First-principles data

HSE06 hybrid DFT predicts that ScNbS4 in P2/c has an a-axis length of 5.745 Å, a b lattice parameter of 7.114 Å, a c of 6.220 Å, a crystal density of 3.477 g cm⁻³, an average nearest-neighbor distance ⟨dNN⟩ of 2.413 Å and an angle between the a and c axes of the conventional cell of 91.30 °.
r2SCAN meta-GGA gives Ba3NiO4 in R-3c (+1.2% uniaxial strain along [11-20]) an a-axis length of 7.824 Å, a c of 16.63 Å, a crystal density of 5.995 g cm⁻³, an average nearest-neighbor distance ⟨dNN⟩ of 2.273 Å, a min. Ni–1NN distance of 1.816 Å and a longest center-to-vertex distance in the Ni coordination polyhedron of 1.821 Å.